At the r2SCAN level, NiCo<sub>2</sub>Rb<sub>2</sub>S<sub>4</sub> [Fmmm] shows a max. atomic spin moment m<sub>s</sub> of 1.019 μ_B.